First-principles data

compound  space group  system  method  remark  substitution energy [eV]
cubic BaNbO$_3$  -  cesium substituting for barium (Cs$_{Ba}$), on 1 of 8 sublattice sites  HSE06 hybrid DFT  doubtful  1.99
Zr$_5$Si$_4$  P6$_3$/mcm  indium substituting for silicon (In$_{Si}$) (13-fold site), on 1 of 16 sublattice sites  r2SCAN meta-GGA  -  1.19